First-principles data

We ran r2SCAN+rVV10 on BaPtTe (P-6m2) and found that its nearest-neighbour bond length d(Pt–Te) is 2.68 Å and its nearest-neighbour bond length d(Ba–Pt) is 3.53 Å.

We ran r2SCAN+rVV10 on C16H20NiO10 (P-1) and found that its nearest-neighbour bond length d(H–O) is 0.98 Å, its nearest-neighbour bond length d(H–C) is 1.08 Å, its nearest-neighbour bond length d(C–O) is 1.26 Å, its dNN(C–C) is 1.38 Å and its nearest-neighbour bond length d(Ni–O) is 2.03 Å.

When TaNiIrAl (I-4m2) is calculated with r2SCAN, the nearest-neighbour bond length d(Ni–Al) is 2.66 Å, the nearest-neighbour bond length d(Ta–Ir) is 2.66 Å and the nearest-neighbour bond length d(Ta–Ni) is 2.66 Å.

When NiCoCrO4 (P41) is calculated with r2SCAN+U, the nearest-neighbour bond length d(Co–O) is 1.89 Å, the nearest-neighbour bond length d(Ni–O) is 1.95 Å and the nearest-neighbour bond length d(Cr–O) is 1.96 Å.

When CaLaIn2 (I4/mmm) is calculated with r2SCAN, the dNN(In–In) is 3.06 Å, the nearest-neighbour bond length d(Ca–In) is 3.43 Å and the nearest-neighbour bond length d(La–In) is 3.43 Å.

We ran r2SCAN on Pt4Ag7 (Cm) and found that its dNN(Pt–Pt) is 2.75 Å and its dNN(Ag–Ag) is 2.76 Å.

When CaCo6Sb4 (P-6m2) is calculated with r2SCAN, the nearest-neighbour bond length d(Co–Sb) is 2.48 Å, the dNN(Co–Co) is 2.61 Å and the nearest-neighbour bond length d(Ca–Sb) is 3.05 Å.

When C18H18N4NiO6 (P-1) is calculated with r2SCAN+rVV10, the nearest-neighbour bond length d(H–O) is 0.97 Å, the nearest-neighbour bond length d(N–H) is 1.02 Å, the nearest-neighbour bond length d(H–C) is 1.08 Å, the nearest-neighbour bond length d(C–O) is 1.26 Å, the nearest-neighbour bond length d(N–C) is 1.32 Å and the nearest-neighbour bond length d(Ni–O) is 2.04 Å.

We ran r2SCAN on TlBi2NbO6 (R3) and found that its nearest-neighbour bond length d(Nb–O) is 1.97 Å, its nearest-neighbour bond length d(Bi–O) is 2.11 Å and its nearest-neighbour bond length d(Tl–O) is 2.66 Å.

We ran r2SCAN on W4Mn3 (P6/mmm) and found that its dNN(Mn–Mn) is 2.42 Å and its dNN(W–W) is 2.43 Å.

We ran r2SCAN on Tl6PoO6 (R-3) and found that its nearest-neighbour bond length d(Po–O) is 2.07 Å and its nearest-neighbour bond length d(Tl–O) is 2.48 Å.

We ran r2SCAN on PdAuZn5 (P4/mmm) and found that its dNN(Zn–Zn) is 2.57 Å, its nearest-neighbour bond length d(Pd–Zn) is 2.58 Å and its nearest-neighbour bond length d(Au–Zn) is 2.68 Å.

We ran r2SCAN on CaAu2AlSi (I-4m2) and found that its nearest-neighbour bond length d(Au–Al) is 2.53 Å, its nearest-neighbour bond length d(Au–Si) is 2.53 Å and its nearest-neighbour bond length d(Ca–Au) is 3.26 Å.

We ran r2SCAN on SrMgAgSi2 (I-4m2) and found that its dNN(Si–Si) is 2.36 Å, its nearest-neighbour bond length d(Ag–Si) is 2.69 Å, its nearest-neighbour bond length d(Mg–Si) is 2.69 Å and its nearest-neighbour bond length d(Sr–Si) is 3.31 Å.

When Cs3HoY2Se6 (C2/m) is calculated with r2SCAN+rVV10, the nearest-neighbour bond length d(Ho–Se) is 2.87 Å, the nearest-neighbour bond length d(Y–Se) is 2.89 Å and the nearest-neighbour bond length d(Cs–Se) is 3.56 Å.

We ran r2SCAN+U on Bi2MnSbO8 (Cmmm) and found that its nearest-neighbour bond length d(Mn–O) is 1.93 Å, its nearest-neighbour bond length d(Sb–O) is 1.99 Å and its nearest-neighbour bond length d(Bi–O) is 2.20 Å.